Simulation summary

With HSE06//r²SCAN+rVV10, we obtain for the removal of one surface atom as SiCl2(g) on Si(111), with one H on each top Si atom, after adsorbing 3.5 HCl per nm² (1.15 nm² cell) (remark: not checked against measurements; a rebuilt layer, which a real surface needn't reach; an upper bound) a removal energy (at the easiest site found, with any ligands taken from the surface) of 1.53 eV.
Calculations on the removal of one surface atom as PtO2(g) on bare Pt(111) following oxygen adsorption, 5.0 × 10¹⁴ cm⁻² O added (0.80 nm² surface cell) with RPBE//r²SCAN+rVV10 (remark: not checked against measurements; an upper bound) yield a removal energy (at the easiest site found, with any ligands taken from the surface) of 2.41 eV.
With RPBE//r²SCAN+rVV10, we obtain for the removal of one surface atom as HfF4(g) on initially bare amorphous HfO2, after replacing 7.5 O per nm² by 2 F each (1.20 nm² cell) (remark: not checked against measurements; a rebuilt layer, which a real surface needn't reach; an upper bound; one patch of a glass that a learned potential made; the slab may be too thin) a removal energy (at the easiest site found, with any ligands taken from the surface) of 0.57 eV.
With RPBE//r²SCAN+rVV10, we obtain for the removal of one surface atom as NH3(g) on AlN(10-10), with one F on each top Al and one H on each top N, after adsorbing 4.3 HF per nm² (0.93 nm² surface cell) (remark: not checked against measurements; a rebuilt layer, which a real surface needn't reach; an upper bound) a removal energy (at the easiest site found, with any ligands taken from the surface) of 1.20 eV.
With r²SCAN+rVV10, we obtain for the removal of one surface atom as Cu(g) on bare Cu(111) following bromine adsorption, 4.6 × 10¹⁴ cm⁻² Br added (0.66 nm² surface cell) (remark: not checked against measurements; an upper bound) a removal energy (at the easiest site found, with any ligands taken from the surface) of 4.70 eV.
With RPBE//r²SCAN+rVV10, we obtain for the removal of one surface atom as GeBr(g) on initially clean Ge(100)-p(2×2) with buckled dimers after adsorption of 3.1 Br atoms per nm² (1.28 nm² surface cell) (remark: not checked against measurements; an upper bound) a removal energy (at the easiest site found, with any ligands taken from the surface) of 3.15 eV.
With HSE06//r²SCAN+rVV10, we obtain for the removal of one surface atom as AlCl3(g) on OH-covered am-Al<sub>2</sub>O<sub>3</sub> in a rearranged geometry, with 5.4 × 10¹⁴ OH/cm² replaced by Cl (1.11 nm² surface cell) (remark: not checked against measurements; a rebuilt layer, which a real surface needn't reach; an upper bound; one patch of a glass that a learned potential made) a removal energy (at the easiest site found, with any ligands taken from the surface) of 4.43 eV.
With HSE06//r²SCAN+rVV10, we obtain for the removal of one surface atom as GeF(g) on initially bare Si0.5Ge0.5(100), with buckled dimers (p(2×2)), after adsorbing 13.1 F per nm² (1.23 nm² surface cell) (remark: not checked against measurements; a rebuilt layer, which a real surface needn't reach; an upper bound; one random arrangement of the alloy) a removal energy (at the easiest site found, with any ligands taken from the surface) of 3.56 eV.
With r²SCAN+rVV10, we obtain for the removal of one surface atom as GaCl3(g) on Cl adsorbed on clean GaAs(110), coverage 4.4 nm⁻² (1.35 nm² surface cell) (remark: not checked against measurements; a rebuilt layer, which a real surface needn't reach; an upper bound) a removal energy (at the easiest site found, with any ligands taken from the surface) of 3.29 eV.
With rev-vdW-DF2//r²SCAN+rVV10, we obtain for the removal of one surface atom as ZnBr2(g) on initially bare wurtzite-structure ZnO(10-10) in which each of 3.0 O per nm² has been replaced by 2 Br (1.34 nm² surface cell) (remark: not checked against measurements; a rebuilt layer, which a real surface needn't reach; an upper bound) a removal energy (at the easiest site found, with any ligands taken from the surface) of 2.49 eV.
Calculations on the removal of one surface atom as Ni(g) on initially bare NiAl(110), after adsorbing 8.7 H per nm² (0.92 nm² cell) with RPBE//r²SCAN+rVV10 (remark: not checked against measurements; an upper bound) yield a removal energy (at the easiest site found, with any ligands taken from the surface) of 4.76 eV.
Calculations on the removal of one surface atom as InBr3(g) on hydroxylated bixbyite In<sub>2</sub>O<sub>3</sub>(111) [3.4 bridging OH nm⁻², 2.3 OH nm⁻² → Br] (1.78 nm² surface cell) with r²SCAN+rVV10 (remark: not checked against measurements; an upper bound) yield a removal energy (at the easiest site found, with any ligands taken from the surface) of 8.58 eV.